Calculated properties

Task: estimate the OFR2 result for tetragonal As$_{3}$O$_{4}$I (P4/mmm, No. 123).
Answer: volume 15 Å³/atom

Task: estimate the r2SCAN+rVV10 result for monoclinic Mg$_{2}$PbI$_{6}$ (C2/m, No. 12).
Answer: mean distance from the Pb site to its 6 nearest neighbours 3.200 Å

Task: estimate the r2SCAN result for rhombohedral CrSbF$_{6}$ (R$\bar{3}$, No. 148) (remark: doubtful: it relaxed to a cell whose proportions differ from the given one's by over 8%).
Answer: lowest optical phonon at the zone centre (negative if imaginary) 114.8 cm⁻¹

Q: What does r2SCAN give for tetragonal KTlH$_{2}$F$_{4}$ (I422, No. 97)?
A: The formation energy is -2.1 eV/atom.

Q: What does MS2 give for triclinic Na$_{2}$InAsIBr$_{5}$ (P1, No. 1)?
A: The calculated smallest direct gap is 1.429 eV.

Task: estimate the PET-OMat-S (machine-learned potential) result for HfNb2TaC4 (Pmm2).
Answer: volume 12 Å³/atom

Task: estimate the RS-DDH result for tetragonal NbSbO$_{5}$ (P4/n, No. 85).
Answer: calculated smallest direct gap 4.829 eV

Task: estimate the PBEsol result for monoclinic ordered Al$_{0.25}$Ga$_{0.75}$P$_{0.5}$Sb$_{0.5}$ (C2, No. 5) (ε$_{biax}$ = -1% in the (100) plane).
Answer: energy relative to the unstrained cell 1.609 meV/atom and mean in-plane stress, positive in tension -1.087 GPa

Q: What does r2SCAN give for cubic CaHe$_{2}$SnF$_{6}$ (Fm$\bar{3}$m, No. 225) (remark: doubtful)?
A: The hole mass (harmonic mean over directions) is 4.345 m_e.

Task: estimate the r2SCAN+rVV10 result for Y2NiAuC (P4/mmm).
Answer: volume 18 Å³/atom

Q: What does vdW-DF2 give for trigonal ordered Zr$_{1.5}$Ti$_{0.5}$NbN$_{3}$ (P3m1, No. 156)?
A: The density of states within about 0.4 eV of the Fermi level is 0.381 states/eV per atom.

Task: estimate the evGW0@r2SCAN result for monoclinic AuI (C2/m, No. 12).
Answer: calculated band gap 2.2 eV

Task: estimate the HSE06 result for tetragonal Cd$_{4}$SnSe$_{5}$ (I4/mmm, No. 139) (under uniaxial strain of -1% in the [110] direction).
Answer: calculated band gap 0.0 eV

Q: What does r2SCAN give for wurtzite Si$_{0.5}$Ge$_{0.5}$ (under an applied pressure of 1.5 GPa)?
A: The change in volume is -1.695 %.

Task: estimate the PBEsol result for tetragonal LaCu$_{2}$HgSi (I4mm, No. 107).
Answer: density of states within about 0.2 eV of the Fermi level 0.482 states/eV per atom, elastic constant C11 177.9 GPa, elastic constant C12 48.22 GPa, elastic constant C13 83.61 GPa, elastic constant C33 121.6 GPa and elastic constant C44 -11.12 GPa

Q: What does HSE06 give for orthorhombic In$_{4}$Ga$_{2}$P$_{3}$As$_{3}$ (Pmm2, No. 25)?
A: The volume is 25 Å³/atom.

Task: estimate the r2SCAN result for rhombohedral Pb$_{4}$SnSe$_{2}$Te$_{3}$ (R3m, No. 160) (remark: doubtful).
Answer: electron effective mass 0.15 m_e

Q: What does MS-PBEl give for orthorhombic WRh$_{2}$ (Immm, No. 71)?
A: The formation energy is -0.2 eV/atom.

Q: What does PET-OMAD-S (machine-learned potential) give for tetragonal Hf$_{3}$VPt$_{4}$ (I4mm, No. 107)?
A: The shear modulus (Hill average) is 67.14 GPa, the Young's modulus (Hill average) is 177.6 GPa, the highest zone-centre vibration of the computed cell is 218.6 cm⁻¹, the Poisson's ratio (Hill average) is 0.323, the longitudinal speed of sound in a polycrystal is 3.928 km/s and the transverse speed of sound in a polycrystal is 2.009 km/s.

Q: What does HISS give for orthorhombic BiCuO$_{4}$ (Cmmm, No. 65) (remark: doubtful: it relaxed to a cell whose proportions differ from the given one's by over 8%)?
A: The density of states within about 0.2 eV of the Fermi level is 0.147 states/eV per atom.

Q: What does PBEsol give for orthorhombic Zn$_{2}$PN$_{3}$ (Cmc2$_{1}$, No. 36) (ε$_{biax}$ = +1% in the (010) plane)?
A: The energy relative to the unstrained cell is 2.321 meV/atom and the mean in-plane stress, positive in tension is 3.557 GPa.

Q: What does HSE06 give for Mn4Zn3GaGe4 (Amm2) (remark: doubtful)?
A: The formation energy is 0.0 eV/atom.

Task: estimate the evGW0@r2SCAN result for tetragonal ordered AuBr$_{0.5}$I$_{0.5}$ (P$\bar{4}$2$_{1}$m, No. 113).
Answer: calculated smallest direct gap 2.721 eV

Q: What does r2SCAN give for trigonal Pb$_{3}$Sn$_{3}$S$_{2}$Se$_{4}$ (P$\bar{3}$m1, No. 164) (under uniaxial strain of +1.5% in the [1$\bar{1}$00] direction)?
A: The volume is 28 Å³/atom.

Task: estimate the evGW0@r2SCAN result for tetragonal ordered Ga$_{0.2}$Al$_{0.8}$N (I4/m, No. 87) (under uniaxial strain of +0.5% in the [001] direction).
Answer: calculated band gap 5.2 eV

Task: estimate the BEEF-vdW result for hexagonal ZrSeTe (P6$_{3}$mc, No. 186).
Answer: calculated band gap 0.0 eV

Q: What does rMS-RPBEl give for rhombohedral Ru$_{2}$Pt (R32, No. 155)?
A: The density of states within about 0.2 eV of the Fermi level is 1.066 states/eV per atom.

Task: estimate the PBEsol result for tetragonal ZnCuSnSiAs$_{4}$ (I$\bar{4}$, No. 82).
Answer: volume 22 Å³/atom

Task: estimate the r2SCAN+SOC result for tetragonal CaPdAl (P4/nmm, No. 129).
Answer: density of states within about 0.2 eV of the Fermi level 0.528 states/eV per atom

Task: estimate the r2SCAN result for trigonal SrTlO$_{6}$I (P312, No. 149).
Answer: static dielectric constant 11

Q: What does r2SCAN give for tetragonal BaAuIn$_{2}$Si (I4mm, No. 107)?
A: The resistivity from phonons at 300 K (in the basal plane) is 16.71 μΩ cm, the resistivity from phonons at 300 K (along c) is 62.14 μΩ cm, the electron-phonon coupling constant λ is 0.374 and the electrons' mean free path at 300 K is 10.30 nm.

Q: What does r2SCAN give for triclinic ordered Al$_{0.5}$In$_{0.5}$GaS$_{2}$Se (P1, No. 1) (under uniaxial strain of +1.6% in the [010] direction)?
A: The volume is 24 Å³/atom.